{"formula": "ordered TlSn₀.₅Ge₀.₅Cl₃", "sg": "P4/mmm, #123", "xc": "rSCAN", "theoretical band gap [eV]": 0.0}
{"formula": "Pd5Ge2Si3", "sg": "C2/m", "xc": "r²SCAN+SOC", "theoretical band gap [eV]": 0.0}
{"formula": "HfZr₂N₃", "sg": "I4/mmm, #139", "case": "constrained to the HfTi₂N₃ lattice", "xc": "PBE", "theoretical band gap [eV]": 0.0}
{"formula": "In₂AlBC₂", "sg": "P6̄m2, #187", "case": "under 2 GPa", "xc": "SCAN", "theoretical band gap [eV]": 0.0}